{"formula": "hydroxylated α-cristobalite SiO2(101) with 4.9 single silanols per nm²", "case": "reaction O-Ru(EtCp)* + H2O → O-Ru(OH)* + EtCpH (co-reactant's ligand exchange; following O-H* + Ru(EtCp)(dmpd) → O-Ru(EtCp)* + Hdmpd; the grafted Ru is bonded to one O and one OH of the surface; dmpd = 2,4-dimethylpentadienyl), cell cross-section 1.63 nm² parallel to the surface", "xc": "transition-state theory on ωB97M-V//r2SCAN+rVV10 with a CCSD(T) cluster correction", "remark": "r2SCAN+rVV10 missed its lab check on barriers; a lower path may exist; a spin crossing wasn't calculated; the products lie above the transition state", "log10 of the rate in s⁻¹ per unoccupied site for gas-phase reactant at 1 Torr crossing the barrier at 100 °C": -6.1, "log10 of the rate in s⁻¹ per unoccupied site for gas-phase reactant at 1 Torr crossing the barrier at 200 °C": -4.6, "log10 of the rate in s⁻¹ per unoccupied site for gas-phase reactant at 1 Torr crossing the barrier at 300 °C": -3.7, "log10 of the rate in s⁻¹ per unoccupied site for gas-phase reactant at 1 Torr crossing the barrier at 400 °C": -3.0, "lg(k/s⁻¹), adsorbed state → TS, at 100 °C": -5.2, "lg(k/s⁻¹), adsorbed state → TS, at 200 °C": -1.6}
{"formula": "bare Si(001)(2×1) in a four-dimer periodic model", "case": "reaction PH3(g) → PH2* + H* (dissociative adsorption) at the two atoms of one dimer (bare Si and bare Si), cell cross-section 1.18 nm² parallel to the surface", "xc": "transition-state theory on RPBE//r2SCAN+rVV10", "remark": "r2SCAN+rVV10 missed its lab check on barriers", "log10 of the rate in s⁻¹ per unoccupied site for gas-phase reactant at 1 Torr crossing the barrier at 600 °C": 2.3, "log10 of the rate in s⁻¹ per unoccupied site for gas-phase reactant at 1 Torr crossing the barrier at 800 °C": 2.4, "log10 of the rate in s⁻¹ per unoccupied site for gas-phase reactant at 1 Torr crossing the barrier at 1000 °C": 2.5, "lg(k/s⁻¹), adsorbed state → TS, at 400 °C": 8.2, "lg(k/s⁻¹), adsorbed state → TS, at 600 °C": 9.2, "lg(k/s⁻¹), adsorbed state → TS, at 800 °C": 9.8}